Simulation summary

Calculations on O8PbSn3 (P3221) with r²SCAN yield a net magnetic moment μ of 0.0 μB per atom.
Calculations on Ba4SrO5 (I4/m) with r²SCAN yield a calculated smallest valence-to-conduction band separation at the same k-point of 2.53 eV.
With a calculation of effective masses (r2SCAN on HSE06's structure, without spin-orbit coupling), we obtain for rocksalt-derived Mg2N3Nb (C2/m) a magnitude of the exchange splitting of the conduction band edge of 0.00 eV, a CB to CB+1 separation ΔE at the CBM k-point of 1.21 eV, a smallest energy separation to the next band among states near the valence band maximum of 0.00 eV, a smallest principal effective mass of holes of 0.58 m_0, a hole effective mass in the heaviest direction of 2.05 m_0 and an abs(E_v↑ − E_v↓) of 0.00 eV.
With r²SCAN, we obtain for In3AlAs4 (P-43m) a BTE-calculated LTC along the a axis at 300 K using r2SCAN of 17.45 W/(m·K), a κ_L along b at 300 K (r2SCAN, phonon BTE) of 17.45 W/(m·K), a c-axis lattice thermal conductivity at 300 K from the Boltzmann transport equation with r2SCAN of 17.45 W/(m·K), a r2SCAN BTE mean free path Λ_50 at 50% thermal conductivity accumulation at 300 K of 259.6 nm, a κ_L (avg., isotopically pure, 300 K, r2SCAN-BTE) of 17.47 W/(m·K) and a four-phonon contribution to the total scattering rate of heat-carrying phonons at 300 K (BTE, r2SCAN) of 13.5 %.